DFT results

[r²SCAN] ScCu3Ga2O6 (space group P-3m1): mean electron mass = 0.51 electron masses